| Crystal | Symmetry | System | Functional | Remark | Result |
|---|---|---|---|---|---|
| Er3PdSn3 | C2/m, No. 12 | - | r2SCAN meta-GGA | - | density 9.33 g cm⁻³; E_compound − E_competing phases 17 meV atom⁻¹; total DOS at the Fermi energy 0.42 per eV per atom |
| Ti5Al2C3 MAX phase | - | dilute Co dopant | r2SCAN meta-GGA | - | Co solution enthalpy 1.10 eV; heat of solution of cobalt at its solubility limit 1.79 eV; relaxation volume of the Co solute -3.0 Å^3 |
| ordered MgTe0.8S0.2 | I-4, No. 82 | - | r2SCAN+rVV10 | - | density 3.57 g cm⁻³; cohesive energy 3.35 eV atom⁻¹ |
| CaMgTi2O6 | R3, No. 146 | Cu in an interstitial position | r2SCAN, against HSE06's band edges | - | defect donor level below the conduction band edge 0.95 eV; energy separation between the deepest defect level and the nearest band edge 2.58 eV |
| LaPd2GaSi(103) slab | P4/nmm, No. 129 | - | r2SCAN meta-GGA | - | workfunction 3.79 eV |
| YSbSe3 | Pnma, No. 62 | - | r2SCAN+rVV10 | - | V/N 25.9 Å³/atom |
| TlAlI4(011) slab | P21/c, No. 14 | - | HSE06, as a correction to r2SCAN+rVV10 | about 0.3 eV less on a face of like energy | HSE06 ionization potential 7.00 eV; depth of the HSE06 conduction band minimum below the vacuum level 2.73 eV |
| Ti3CO2(103) slab | Fddd, No. 70 | - | r2SCAN meta-GGA | - | workfunction 2.51 eV |
| NaTaO2 | P63/mmc, No. 194 | - | r2SCAN meta-GGA | - | density 9.05 g cm⁻³; E_compound − E_competing phases 17 meV atom⁻¹; cohesive energy 6.12 eV atom⁻¹ |
| ordered MgSn0.4375Ge0.5Si0.0625P2 | I-4, No. 82 | - | r2SCANh | - | ΔH_f -0.42 eV atom⁻¹ |
| ZnGa3ON3 | P1, No. 1 | - | HSE06 hybrid DFT | - | HSE06 conduction-band complexity factor 1; smallest principal electron effective mass (HSE06) 0.21 m0; m_e* (HSE06, heaviest direction) 0.22 m0; min[E_CB2(k) − E_CB1(k)] for k near the CBM (HSE06) 1.89 eV; assured Fermi surface complexity factor for electrons from HSE06 1; assured m*_DOS,e (HSE06) 0.21 m0 |
| ordered Sn0.75Ge0.25O2 | Immm, No. 71 | - | evGW0 | - | computed electronic band gap 3.61 eV |
| CaGa2H2(01-11) slab | P-3m1, No. 164 | - | r2SCAN meta-GGA | - | surface energy σ 0.87 J m-2 |
| MgGaAlSe4(100) slab | I-4, No. 82 | - | r2SCAN meta-GGA | - | E_vac − E_VBM 6.15 eV |
| DyRhGe | Pnma, No. 62 | - | r2SCAN meta-GGA | - | ΔH_f -1.07 eV atom⁻¹ |
| ordered Zr0.5Ti0.5N | R-3m, No. 166 | dilute Mo dopant | r2SCAN meta-GGA | - | Mo solution enthalpy 0.05 eV; heat of solution of molybdenum at its solubility limit 0.25 eV; relaxation volume of the Mo solute -3.6 Å^3 |
| SnGe2O6 | P42/mnm, No. 136 | - | r2SCAN meta-GGA | - | net magnetization 0.00 μB per atom |
| Zr3Ge | I-4, No. 82 | - | r2SCAN meta-GGA | - | net magnetization 0.00 μB per atom |
| Hf2S | P63/mmc | no spin | r2SCAN meta-GGA | - | ΔH_f -1.17 eV atom⁻¹ |
| Li8LaMg48Sc7O64 | I4/mmm | - | r2SCAN meta-GGA | - | ΔH_f -3.02 eV atom⁻¹ |
| Ir5ZnGa4 | P4/mmm | (001) surface | r2SCAN meta-GGA | - | surface energy σ 1.73 J m-2 |
| Ag2AuInBi2 | Cmcm, No. 63 | - | r2SCAN+rVV10 | - | V/N 24.2 Å³/atom |
| Ir2Al3 | I4/mmm, No. 139 | - | r2SCAN meta-GGA | - | ΔH_f -0.84 eV atom⁻¹ |
| ordered Sn0.25Ge0.75 | P-4m2, No. 115 | - | r2SCAN meta-GGA | - | V/N 25.8 Å³/atom |